Computed values

r2SCAN+rVV10 predicts that monoclinic In4Si3GeO14 (space group Pm, No. 6) has a volume of 11.8 Å³ per atom.
WC gives cubic TaCu3 (space group Pm-3m, No. 221) (remark: without LO-TO splitting) a highest-frequency Γ mode without LO–TO splitting of 185 cm⁻¹.